Computed values

Within DFT-r2SCAN, YLa₂Ag (space group I-4m2, No. 119) (cell parameters taken from MgLa₂Y) (remark: without LO-TO splitting) is found to have a highest-frequency Γ mode without LO–TO splitting of 102 cm-1.

Within DFT-HSE06, Au₃Na₂KP₂ (space group R-3m, No. 166) (shear strain of +3% between the [1-100] and [0001] directions) is found to have a computed band gap Eg of 0.9 eV.

Within DFT-PBEsol, CoTi₄Si (space group I422, No. 97) is found to have a D(E) averaged from about 0.2 eV below to about 0.2 eV above EF of 1.331 states/eV per atom, a Hill-averaged shear modulus GH of 39.29 GPa, a VRH-averaged elastic modulus E of 108.4 GPa, a second-order elastic constant C11 of 193.3 GPa, a second-order elastic constant C12 of 138.2 GPa and a second-order elastic constant C13 of 123.3 GPa.

MgTiAuCu (space group F-43m) was studied in DFT-PBEsol, where its electrical resistivity at 300 K equals 35 uOhm cm.